First-principles data

AlGaN5Sc3 in Cm, No. 8 / vdW-DF / volume: 11.0 Å³/atom